First-principles data

LDA run on P42/nmc-phase Hf0.5Zr0.5O2 whose cation sites are 6.25% La and whose O sites are 1.56% vacant, the vacancies compensating the dopant, clamped to the polar phase's (001) plane at -3% biaxial strain, in its own lowest orientation, one quasi-random Hf15Zr15La2O63 cell (remark: not checked against measurements; the tetragonal cell is distorted, and is tetragonal only on average) finished: shortest axis of the pseudocubic unit cell = 4.872 angstrom, bpc (apc ≤ bpc ≤ cpc) = 5.068 angstrom, longest pseudocubic lattice constant = 5.205 angstrom
r²SCAN+rVV10 run on Er-doped m-HfO2 (P21/c), 18.8 cat% Er, with 4.69% compensating O vacancies, stress-free, one quasi-random Hf26Er6O61 cell (remark: not checked against measurements) finished: shortest axis of the pseudocubic unit cell = 5.164 angstrom, bpc (apc ≤ bpc ≤ cpc) = 5.195 angstrom, longest pseudocubic lattice constant = 5.306 angstrom
r²SCAN run on monoclinic ZrO2 (P21/c) missing 3.12% of its O atoms, with the resulting vacancies uncompensated, clamped to the polar phase's (111) plane at +2% biaxial strain, in its own lowest orientation, Zr32O62 cell (remark: not checked against measurements) finished: shortest axis of the pseudocubic unit cell = 4.978 angstrom, bpc (apc ≤ bpc ≤ cpc) = 5.142 angstrom, longest pseudocubic lattice constant = 5.350 angstrom
LDA run on Hf0.5Zr0.5O2 + 6.25 at.% Be (cation basis), orthorhombic Pbca, antipolar, with 3.12% of O sites empty to balance the dopant charge, stress-free, one quasi-random Hf15Zr15Be2O62 cell (remark: not checked against measurements) finished: shortest axis of the pseudocubic unit cell = 4.983 angstrom, bpc (apc ≤ bpc ≤ cpc) = 5.035 angstrom, longest pseudocubic lattice constant = 5.159 angstrom